| compound | symmetry | case | theory | net spin on the atom (in its Voronoi cell) [electrons] |
|---|---|---|---|---|
| 4H-SiC | No. 186 | defect pair of a vanadium dopant on a Si site and a vacancy on the C sublattice, 4H polytype, charge +2, spin 1/2, on the hexagonal site of C and the quasi-cubic site of Si, about Cs symmetry, nucleus: Si with 4 C at 1.88 to 1.90 Å, 3.23 Å from the atom with the most spin, mean of 2 alike | PBEsol on HSE06 geometries | 0.006 |